First-principles data

AgPdScY (Amm2) / DFT-r2SCAN / density: 6.720 g/cm³ / mean distance to the nearest neighbour: 2.840 Å / lattice constant a: 4.650 Å / lattice constant b: 3.583 Å / lattice constant c: 10.33 Å / mean distance from the Ag site to its 9 nearest neighbours: 2.940 Å
AuPd2Sc3 (P4/mmm) / DFT-r2SCAN / density: 8.202 g/cm³ / mean distance to the nearest neighbour: 2.870 Å / lattice constant a: 3.316 Å / lattice constant c: 10.03 Å / mean distance from the Au site to its 8 nearest neighbours: 2.914 Å
Y3Zr2TiN6 (C2/m) / DFT-r2SCAN / density: 6.321 g/cm³ / mean distance to the nearest neighbour: 2.284 Å / lattice constant a: 5.694 Å / lattice constant b: 9.858 Å / lattice constant c: 5.761 Å / β of the conventional cell: 109.2 °
Co2Al2SnSi (Imma) / DFT-r2SCAN / density: 5.898 g/cm³ / mean distance to the nearest neighbour: 2.460 Å / lattice constant a: 5.652 Å / lattice constant b: 5.660 Å / lattice constant c: 11.22 Å / mean distance from the Sn site to its 9 nearest neighbours: 2.703 Å
Pb5SnSe6 (P-31m) / DFT-r2SCAN / density: 7.630 g/cm³ / mean distance to the nearest neighbour: 3.077 Å / lattice constant a: 7.376 Å / lattice constant c: 7.522 Å / mean distance from the Se site to its 6 nearest neighbours: 3.095 Å
Li2CdGeBr6 (R3) / DFT-r2SCAN / density: 4.296 g/cm³ / mean distance to the nearest neighbour: 2.712 Å / lattice constant a: 6.904 Å / lattice constant c: 19.06 Å / mean distance from the Ge site to its 6 nearest neighbours: 2.816 Å
Cu4NiCo (P2/m) / DFT-r2SCAN / density: 9.198 g/cm³ / mean distance to the nearest neighbour: 2.487 Å / mean distance from Ni to its 12 nearest neighbours: 2.506 Å / mean distance from Co to its 12 nearest neighbours: 2.510 Å
Tl2SnHg2Te4 (C2/m) / DFT-r2SCAN / density: 7.857 g/cm³ / mean distance to the nearest neighbour: 3.024 Å / lattice constant a: 16.82 Å / lattice constant b: 4.582 Å / lattice constant c: 8.398 Å / β of the conventional cell: 110.0 °